Calculated properties

In substituting for Cd (site 1 of 3) in Cd₃ZnSSe₃ (space group Pm) (1 in every 12 substituted) was studied in HSE, where its calculated widest gap near the Fermi level equals 1.427 eV and its calculated gap between filled and empty levels equals 0.000 eV.
Within r²SCAN, AuCu₂Zn (space group F222) is found to have a lattice constant a of 5.352 Å, a lattice constant b of 5.359 Å, a lattice constant c of 7.548 Å, a density of 11.95 g/cm³, a mean distance to the nearest neighbour of 2.673 Å and a mean distance from Zn to its 12 nearest neighbours of 2.675 Å.
Within HSE12, a (101)-oriented La₅AgIn₄ surface (space group P4/mmm) (thickness t = 10.9 Å) is found to have a density of states within about 0.2 eV of the Fermi level of 0.753 states/eV per atom.
A neutral Ti-site vacancy in Ca₂TiVO₆ (space group C2/m) (40-atom supercell) was studied in r²SCAN, where its mean outward shift of the defect site's first shell of neighbours equals 0.181 Å and its largest shift of a host atom equals 0.371 Å.
Within GGA-PBEsol, BaLa8Ir4 (space group C2/m) is found to have a calculated band gap of 0.0 eV.
Within HSE, Sb substituting for Po in Ra₂CuPoO₆ (space group Fm3̄m) (1 in every 4 substituted) (remark: doubtful: it includes the strain energy of another functional's geometry) is found to have a substitution energy of -1.7 eV.
Within HSE, the neutral B interstitial in Mg₅Pd₄In₄ (space group P1̄) (26-atom supercell) is found to have a density of states within about 0.4 eV of the Fermi level of 0.263 states/eV per atom.
Within GGA-PBEsol, a neutral S vacancy in a sheet of Hf2SnS6 (36-atom cell, from the pure elements) is found to have a formation energy of 1.4 eV.
Cu substituting for Zn in ScAg2ZnF7 (space group Imm2) (1 in 4) was studied in MACE-MPA-0 (machine-learned potential), where its substitution energy equals 2.5 eV.
Y₂Ta₃NbGe₄ (space group C222) was studied in r²SCAN, where its mean distance from Nb to its 8 nearest neighbours equals 2.762 Å.
Within r²SCAN+SOC, the (100) surface of Sc3Ir2Cu (space group Cmmm) (6.8 Å film) is found to have a calculated band gap of 0.0 eV.
Mg₃Nb₂O₇F (space group Cm) (pair in the far arrangement) was studied in DSH (remark: doubtful), where its calculated widest gap near the Fermi level equals 3.611 eV.
Within GGA-PBEsol, Pd substituting for V in L10 VIr (space group P4/mmm) (1 in 16) is found to have a lattice constant a of 2.718 Å, a lattice constant c of 3.653 Å, a mean distance from the doped site to its 12 nearest neighbours of 2.683 Å and a change in volume per atom of 0.358 %.
MgAg2Zn (space group P4/mmm) was studied in WC, where its bulk modulus equals 95 GPa.
Within optB88-vdW, the (110) surface of V2In (space group I4/mmm) (6.7 Å film) is found to have a calculated band gap of 0.0 eV.
A neutral Hf-site vacancy in HfTi₂C (space group Cmmm) (36-site supercell, all Δμ = 0 relative to the elemental phases) was studied in HSE (remark: doubtful: it includes the strain energy of another functional's geometry), where its formation energy equals 5.4 eV.
Within HSEsol, a (010)-oriented LiAlSe₂ surface (space group Pna2₁) (thickness t = 12.4 Å) is found to have an ionization potential of 6.9 eV.
a (100)-oriented BaGaAlTe₄ surface (space group P4/nbm) (thickness t = 16.8 Å) was studied in HSE, where its electron affinity equals 3.9 eV.
Within r²SCAN+rVV10, a neutral Pt-site vacancy (site 2 of 3) in La₂Pt₄Ga₃Al (space group P4̄m2) (30-atom supercell) is found to have a density of states within about 0.4 eV of the Fermi level of 0.588 states/eV per atom.
Within HSE, Ge substituting for vanadium in scheelite-type LuVO₄ (1 in every 4 substituted) (remark: doubtful: a hybrid seldom loses a moment, so this one has probably kept a false state from its start) is found to have a calculated widest gap near the Fermi level of 3.917 eV, a calculated gap between filled and empty levels of 0.000 eV, a net spin moment of the cell of 0.000 μB and a largest spin moment on one atom of 0.000 μB. Experimentally, undoped LuVO4 (I41/amd) has a band gap of 3.8 eV (single crystal).
a (001)-oriented Ir₂Co₅ surface (space group C2/m) (thickness t = 5.6 Å) was studied in r²SCAN (remark: doubtful: two programs disagree under PBEsol), where its density of states within about 0.2 eV of the Fermi level equals 0.832 states/eV per atom, its spin polarisation near the Fermi level equals -61.79 % and its largest spin moment on one atom equals 2.198 μB.
Within rMS-RPBEl, the (010) surface of TaW3 (space group Immm) (9.0 Å film) (remark: doubtful: it includes the strain energy of another functional's geometry) is found to have a surface energy of 3.3 J/m2.
Within r²SCAN, the (001) surface of NbMoSi (space group Pnma) (12.0 Å film) is found to have a surface energy of 2.5 J/m2.
a (100)-oriented W₂RuNi surface (space group I4/mmm) (thickness t = 3.8 Å) was studied in r²SCAN, where its mean distance to the nearest neighbour equals 2.479 Å, its distance between the film's outermost nuclei equals 1.862 Å and its shortest distance between two atoms equals 2.467 Å.
a (110)-oriented D03 Fe₃Ge surface (thickness t = 4.0 Å) was studied in PET-OMat-S (machine-learned potential), where its surface energy equals 1.7 J/m2.
An atomically thin sheet of ScIBr (space group P2₁/m) (4-layer slab) was studied in LDA (remark: doubtful: the cells may differ in a second way, such as a distortion that only some of them made, so their differences needn't come from the stated change), where its density of states within about 0.2 eV of the Fermi level equals 0.694 states/eV per atom.
The (11-20) surface of BaIrSbO6 (space group P312) (5.3 Å film) was studied in r²SCAN+D3(BJ), where its magnetic moment equals 0.0 μB/atom.
Within mBEEF, a (110)-oriented Pb₃Sn₃SeTe₅ surface (space group P2/m) (thickness t = 7.7 Å) (remark: doubtful: it includes the strain energy of another functional's geometry) is found to have a surface energy of 0.2 J/m2.
Within GGA-PBEsol, a (112̄0)-oriented film of In₂CoNiSb₂ (around 9 Å thick, {110} surface in the parent cubic setting) is found to have a work function of 4.5 eV.
Within BEEF-vdW, Se substituting for S (site 2 of 5) in In₂SnS₅ (space group P1) (1 in every 20 substituted) (remark: doubtful: it includes the strain energy of another functional's geometry) is found to have a substitution energy of 0.1 eV.
Within GGA-PBEsol, a (010)-oriented CaRhZn surface (space group Pnma) (thickness t = 8.7 Å) is found to have a density of states within about 0.2 eV of the Fermi level of 0.391 states/eV per atom.
The (100) surface of LaTaGe (space group P4/nmm) (10.1 Å film) was studied in HSE, where its work function equals 3.3 eV.